Calculated properties

1. MgHf₄InN₂ (No. 187): r2SCAN D(E) averaged from about 0.2 eV below to about 0.2 eV above EF 0.403 states/eV per atom
2. La₂Ni₃Ge (No. 187), -0.5% (0001) biaxial strain: HISS+SOC D(E) averaged from about 0.2 eV below to about 0.2 eV above EF 0.393 states/eV per atom, total energy per atom referenced to zero strain 0.469 meV atom⁻¹, ⟨σ∥⟩ (tension positive) -1.022 GPa
3. Sr₂Zn₂In₂Al₃Ga (No. 5): rev-vdW-DF2 D(E) averaged from about 0.2 eV below to about 0.2 eV above EF 0.304 states/eV per atom
4. HfInS₂ (No. 166): r2SCAN+SOC D(E) averaged from about 0.2 eV below to about 0.2 eV above EF 0.389 states/eV per atom, average band velocity magnitude at EF 6.067 10⁵ m/s
5. NiSi2 (Pnnm), on the lattice of PtSi2: TM D(E) averaged from about 0.2 eV below to about 0.2 eV above EF 0.397 states/eV per atom
6. TaZr3Ga2 (Fmm2): TASK (remark: doubtful: the average over energy may be far from the value at the Fermi level itself, and can even change the other way) D(E) averaged from about 0.2 eV below to about 0.2 eV above EF 0.636 states/eV per atom
7. BaPtZnIn (No. 160): HSE12s+SOC D(E) averaged from about 0.2 eV below to about 0.2 eV above EF 0.457 states/eV per atom, average band velocity magnitude at EF 5.228 10⁵ m/s
8. Ni₂CuAl₃ (No. 164): PBEsol D(E) averaged from about 0.2 eV below to about 0.2 eV above EF 0.261 states/eV per atom